Calculated properties

Crystal, Space group, Theory, Result, lab value
Ta2Co2GaAs, I-42d, DFT-HSE06, calculated least direct gap 1.37 eV, -
Ba2CaSnTe4, R-3m, DFT-r2SCAN, calculated band gap 1.79 eV, -
LaSi2(113) slab, P4_2/mmc, DFT-r2SCAN, surface energy 0.80 J/m2, -
CsHf4O7N, P42/m, DFT-r2SCAN, magnetic moment 0.00 μB/atom, -
Ca3EuSe2S2, I4/mmm, r2SCAN+rVV10, volume 25.0 Å³/atom, -
TiO2, C2/m, r2SCAN+U, bulk modulus 192 GPa, "TiO2 (rutile, P42/mnm): bulk modulus 216 GPa (298 K)"
Ba2LaN2, R-3m, DFT-r2SCAN, density 5.29 g/cm³; energy above competing phases 23 meV/atom; cohesive energy 4.46 eV/atom; states at Fermi level 0.43 per eV per atom, -
Co6O7(OH)5, P1, r2SCAN+U, formation energy -1.14 eV/atom, -
Al4BiSb3(102) slab, I-42m, r2SCAN+rVV10, ionization potential 4.94 eV, -
Sr6Pb12(OH)4S15Br2, Cm, vdW-DF3-opt2, magnetic moment 0.00 μB/atom, -
SrAg2GeS4(100) slab, Ama2, r2SCAN+rVV10, surface energy 0.62 J/m2, -
Ca4Fe14O25, C2, r2SCAN+U, shear modulus 64 GPa; Young's modulus 169 GPa, -